Simulation summary

Compound, Case, Method, Remark, Thermodynamic transition level ε(+5/0) relative to the valence band maximum of amorphous In₂O₃ [eV]
"O vacancy whose neighbors include 2 N in place of 2 O, near the interface of a-HfO₂ on a-In₂O₃", 2.4 Å into the a-In₂O₃ from interface 1, TASK, one site in one model; the glass itself may hold the carrier; the defect moves or rebonds away from this site; includes a wider rearrangement of the stack; an unsure charge correction; the same calculation in HSE06 missed its lab check, 1.27